Within optB88-vdW, a neutral selenium antisite on the tellurium site (SeTe) (site 1 of 3) in ordered MoS0.25SeTe0.75 (space group P3m1, no. 156) (48-atom supercell, referenced to the pure elements) (remark: doubtful: it includes the strain energy of another functional's geometry) is found to have a formation energy E_f of -0.85 eV.